First-principles data

1. ilmenite silver bismuthate, r2SCAN structure: r2SCAN + SOC (remark: its Fermi surface is small, so slight doping could change this greatly) ρ₀λ product along a (constant mean free path approximation) 202 ×10⁻¹⁶ Ω m², c-axis ρ₀λ figure of merit in the constant-mean-free-path approximation 172 ×10⁻¹⁶ Ω m², ρλ product (constant mean free path, from the direction-averaged conductivity) 191 ×10⁻¹⁶ Ω m²
2. tetragonal LaIr2Si2 [P4/nmm], r2SCAN structure: LAK ρ₀λ product along a (constant mean free path approximation) 11.7 ×10⁻¹⁶ Ω m², c-axis ρ₀λ figure of merit in the constant-mean-free-path approximation 37.2 ×10⁻¹⁶ Ω m², ρλ product (constant mean free path, from the direction-averaged conductivity) 15.1 ×10⁻¹⁶ Ω m²
3. Hf3Cu4Si4 [Immm], r2SCAN structure, axes a < b < c: r2SCAN + SOC ρ₀λ product along a (constant mean free path approximation) 22.8 ×10⁻¹⁶ Ω m², ρ₀λ product along b (constant mean free path approximation) 13.4 ×10⁻¹⁶ Ω m², c-axis ρ₀λ figure of merit in the constant-mean-free-path approximation 20.6 ×10⁻¹⁶ Ω m², ρλ product (constant mean free path, from the direction-averaged conductivity) 18.0 ×10⁻¹⁶ Ω m²
4. Ni3Sn-type lanthanum trialuminide, r2SCAN structure: DFT (r2SCAN) ρ₀λ product along a (constant mean free path approximation) 38.1 ×10⁻¹⁶ Ω m², c-axis ρ₀λ figure of merit in the constant-mean-free-path approximation 12.9 ×10⁻¹⁶ Ω m², ρλ product (constant mean free path, from the direction-averaged conductivity) 23.1 ×10⁻¹⁶ Ω m²